Crystal & Symmetry & System & Method & Longest distance from Ta to its first shell of neighbours [Å] & Strain normal to the (001) plane [%] \\
\hline
beta-TaNO & P2_1/c, no. 14 & ε_biax = -1% in the (001) plane & r2SCAN meta-GGA & 2.171 & 0.754 \\
V2TaSn & Cmcm & -0.75% biaxial strain in the (001) plane & r2SCAN meta-GGA & 3.343 & 0.544 \\